Simulation summary

HI2K (space group No. 140), (100)-oriented surface, 11.8 Å thick film
functional: LAK
remark: doubtful: it includes the strain energy of another functional's geometry
surface energy σ: 0.13 J/m²

CrMo2W (space group No. 99), (110)-oriented surface, 6.5 Å thick film
functional: DFT (r2SCAN)
surface energy σ: 3.22 J/m²

AgAu4Mn (space group No. 123), (101)-oriented surface, 12.5 Å thick film
functional: r²SCAN+rVV10
remark: not the ground state; doubtful: it includes the strain energy of another functional's geometry
surface energy σ: 1.57 J/m²

Cu2P (space group No. 225), (111)-oriented surface, 9.4 Å thick film
functional: TM
remark: doubtful: it includes the strain energy of another functional's geometry
surface energy σ: 0.96 J/m²

indium sesquioxide (In2O3) (space group No. 12), (001)-oriented surface, 19.8 Å thick film
functional: DFT-LDA
remark: doubtful: it includes the strain energy of another functional's geometry
surface energy σ: 1.10 J/m²

CaTl3 (space group No. 221), (111)-oriented surface, 16.5 Å thick film
functional: DFT (PBEsol)
surface energy σ: 0.49 J/m²

ordered Hf0.6Zr0.4C (space group No. 139), (110)-oriented surface, 6.9 Å thick film
functional: r²SCAN+SOC
remark: doubtful: it includes the strain energy of another functional's geometry
surface energy σ: 1.83 J/m²

CuPd2Zr (space group No. 59), (100)-oriented surface, 9.1 Å thick film
functional: DFT-LDA
remark: doubtful: it includes the strain energy of another functional's geometry
surface energy σ: 1.90 J/m²

ordered Ba0.5Sr0.25Ca0.25 (space group No. 216), (110)-oriented surface, 16.6 Å thick film
functional: DFT (r2SCAN)
surface energy σ: 0.38 J/m²

Ag2Au3Sn3 (space group No. 193), (11-20)-oriented surface, 8.2 Å thick film
functional: WC
remark: doubtful: it includes the strain energy of another functional's geometry
surface energy σ: 0.81 J/m²

GeRu5Ti4 (space group No. 123), (101)-oriented surface, 6.0 Å thick film
functional: hybrid DFT (HSE06)
remark: doubtful: it includes the strain energy of another functional's geometry
surface energy σ: 3.02 J/m²

AgAuZr6 (space group No. 139), (100)-oriented surface, 6.7 Å thick film
functional: DFT (r2SCAN)
surface energy σ: 1.71 J/m²

α-cristobalite GeO2 (space group P41212), (100) surface, 7.5 Å film
functional: hybrid DFT (HSE06)
surface energy σ: 0.42 J/m²

AgNbSe3 (space group No. 63), (100)-oriented surface, 5.2 Å thick film
functional: DFT (PBEsol)
surface energy σ: 0.97 J/m²

Cu6GeZn5 (space group No. 10), (001)-oriented surface, 6.4 Å thick film
functional: DFT (r2SCAN)
surface energy σ: 1.17 J/m²

Sb2SeY3 (space group No. 164), (11-20)-oriented surface, 6.4 Å thick film
functional: DFT (PBEsol)
surface energy σ: 1.14 J/m²